First-principles data

Q: What does LDA give for SnCd<sub>4</sub>Se<sub>5</sub> in I-4 (+3% isotropic strain within the (001) plane)?
A: The total energy per atom referenced to zero strain is 4.794 meV atom⁻¹ and the average in-plane stress (tensile positive) is 0.851 GPa.

Q: What does LDA give for SrLi<sub>3</sub> in Pm-3m?
A: The density of states within about 0.4 eV of the Fermi energy is 0.862 states/eV per atom.

Q: What does LDA give for HfTiN in P3m1?
A: The density of states within about 0.2 eV of the Fermi energy is 1.008 states/eV per atom and the average Fermi velocity is 2.320 10⁵ m/s.

Q: What does HSE06 give for ordered Cd<sub>0.75</sub>Zn<sub>0.25</sub>S in P-43m?
A: The theoretical band gap is 2.16 eV.

Task: estimate the HSE06 result for MgZrPdGa in F-43m.
Answer: density of states within about 0.2 eV of the Fermi energy 0.342 states/eV per atom and average Fermi velocity 6.795 10⁵ m/s

Task: estimate the MACE-MPA-0 (machine-learned potential) result for TiAuGa in F-43m (-2.4% isotropic strain within the (001) plane).
Answer: volume 18.8 Å³ per atom

Q: What does r2SCAN give for Mg<sub>2</sub>AgInSe<sub>4</sub> in I-42m (-1.5% isotropic strain within the (100) plane)?
A: The total energy per atom referenced to zero strain is 1.679 meV atom⁻¹ and the average in-plane stress (tensile positive) is -0.668 GPa.

Q: What does PET-OMat-S+D3(BJ) (machine-learned potential) give for ordered CdS<sub>0.75</sub>Te<sub>0.25</sub> in Pm?
A: The volume is 27.4 Å³ per atom.